DFT results

CrCu5 [Cmmm] was studied in WC, where its density of states within about 0.4 eV of the Fermi level equals 0.419 states/eV per atom and its largest spin moment on one atom equals 3.435 μB.